DFT results

Within DFT (r2SCAN), Si_Ge–F_i in germanium-I (at the measured lattice, charge +1, C1 symmetry, atom: the defect's Si, with 1 F and 3 Ge as neighbours) is found to have a single-atom (Einstein) wavenumber (stiffest axis, with all other atoms held) of 446 cm-1, a single-atom (Einstein) wavenumber (middle axis, with all other atoms held) of 376 cm-1 and a single-atom (Einstein) wavenumber (softest axis, with all other atoms held) of 372 cm-1.
The etch step F2(g) → F (on a further Ge) + F (on its neighbour Si and the site's own Ge), with the surface's Si-Ge (the named bond) parted (the first reaction of F2 near the Ge-Si back bond of (*Si)2(*SiF)GeF) on F-terminated Si0.5Ge0.5(100)-(2×1) surface with one F per dimer atom (near the site: one Si atom starts bonded to Si at 2.35, Ge at 2.39, Ge at 2.40, Ge at 2.40 Å, 1.22 nm² cell) was studied in r2SCAN+rVV10 (remark: not checked against measurements; one random arrangement of the alloy), where its adsorption energy before reaction (negative if bound) equals -0.28 eV and its reaction energy (from the separated reactants to the product) equals -5.06 eV.